Compound & Case & Theory & Remark & Transition level above valence band of bixbyite In2O3 (+1/0) [eV] & Transition level above valence band of bixbyite In2O3 (+1/-1) [eV] & Transition level above valence band of bixbyite In2O3 (0/-1) [eV] \\
\hline
interstitial H near the interface of amorphous Al2O3 on bixbyite In2O3(001) & 4.9 Å into the amorphous Al2O3 from interface 2, bonded to 1 O at charge +1, bonded to 2 Al at charge -1 & r²SCAN & one site in one model; one charge is only metastable; the same calculation in HSE06 missed its lab check & 4.44 & 3.10 & 1.76 \\